r2SCAN+rVV10 gives the band of the bend of OH bonded to Ga (the higher in wavenumber of 2 such; one mode per cell) at the reacting site before the step O-H* + SiMe3(NMe2) → O-SiMe3* + HNMe2 on a-InGaZnO₄ terminated by OH at an areal density of 6.9 nm⁻² (lateral cell size 1.2 nm²) (remark: not checked against measurements; one small patch, and a learned potential made the glass) an infrared intensity (per cell, field normal to the surface) of 19 km/mol. harmonic transition-state theory on optB88-vdW//rev-vdW-DF2 predicts that the reaction MoH2Cp2* + H* → MoH2(Cp)* + CpH* on Mo(110) (remark: the same calculation in rev-vdW-DF2 missed its lab check on barriers; the saddle is only one stage's, and another may be higher; the barrier may be far too high, as the path may not begin at the reactant's lowest pose; DFT didn't follow the whole path) has a log10 of the backward rate constant in s⁻¹ (300 °C, per site at unit coverages) of 6.6. r2SCAN on r2SCAN+rVV10 geometries predicts that a C atom (in a molecule with no bond to the surface; bonded to 3 H and C) of intact adsorbed EtCOOH on (101) surface of α-cristobalite SiO₂ bearing 2.4 trimethylsiloxy and 2.4 OH groups per square nanometer (adsorbate coverage of 0.61 per nm²) (remark: one of several forms of this termination; at best metastable, as a reacted form is lower) has a Bader charge of C (ground state) of 0.05 e, a Bader charge of C (with the core hole, counting its charge) of -1.13 e and an adsorbate's gain of Bader electrons with the core hole (which overstates the charge transfer) of 0.07. r2SCAN+rVV10 on rescaled rev-vdW-DF2 geometries gives subsurface N interstitial at the Si-terminated TaSi₂(101̄2) surface (most favorable subsurface site in the top 2.15 Å for the most weakly adsorbed atom at a coverage of 9.8 N atoms per nm² (10 per supercell), the rest left on the surface) (remark: the same calculation in rev-vdW-DF2 missed its lab check on pure metals; the layer reconstructs the surface, and other reconstructions may be lower; metastable, as a structure with a displaced host atom lies lower) an energy relative to N on the surface of -0.02 eV.